DFT results

According to r2SCAN+rVV10, amorphous SiO1.85N0.1 (remark: a learned potential made the glass; the cells have voids) has a harmonic specific heat at 100 K of 0.246 J/(g K), a harmonic specific heat at 150 K of 0.396 J/(g K), a harmonic specific heat at 200 K of 0.525 J/(g K), a harmonic specific heat at 250 K of 0.634 J/(g K), a harmonic specific heat at room temperature of 0.727 J/(g K) and a harmonic specific heat at 400 K of 0.870 J/(g K).